Calculated properties

Formula & Space group & Functional & Absorption of a small sphere in water (400 to 700 nm) [μm²/μm³] & Absorption of a small sphere in water (700 to 1350 nm) [μm²/μm³] \\
\hline
NiNb3C & Cmcm & r²SCAN & 13 & 4.1 \\
Cu10ZrLa & Pmmm & r²SCAN & 22 & 4.4 \\
AgRhCa3 & Fmmm & r²SCAN & 33 & 6.6 \\
PdBa2Sb2 & C2/m & r²SCAN+rVV10 & 17 & 7.0 \\
Pt4Rh2Ta & C2/m & r²SCAN & 10 & 2.5 \\
In6Ga2Sn & C2/m & r²SCAN & 3.9 & 1.0 \\
GaRh2Ba & R-3m & r²SCAN & 18 & 5.2 \\
InIr2Zr2 & P4/mbm & r²SCAN & 13 & 5.1 \\
Cu2Mg & Fd-3m & r²SCAN & 24 & 1.8 \\
HfCoB4 & Pbam & r²SCAN & 15 & 6.0 \\
Sr2Mg2Al15 & R-3m & r²SCAN & 6.8 & 2.1 \\
half-Heusler magnesium silver antimonide & - & r²SCAN+rVV10 & 5.4 & 2.8 \\
Fe6NiIr & P4/mmm & r²SCAN & 15 & 4.2 \\
Tm2Te5 & Cmcm & r²SCAN+rVV10 & 20 & 3.1 \\
Ga5Cu2Y & Immm & r²SCAN & 9.3 & 3.1 \\
La8CoRu2 & C2/m & r²SCAN & 17 & 4.6 \\
Sc2CuIn & Fm-3m & r²SCAN & 18 & 7.3 \\
LaCaBr4 & C2/c & r²SCAN+rVV10 & 10 & 7.2 \\
ordered LaIn0.5Ga1.5 & Fmmm & r²SCAN & 14 & 4.8 \\
GaRuNi2Sc4 & R-3m & r²SCAN & 15 & 9.4 \\
Ga4Ir3RuY2 & P-4m2 & r²SCAN & 16 & 4.7 \\
InPd2Ti2 & P4_2/mnm & r²SCAN & 16 & 3.7 \\
SnZnAg5 & P4/mmm & r²SCAN & 26 & 1.9 \\
AgRh5Sc6 & Immm & r²SCAN & 23 & 6.6 \\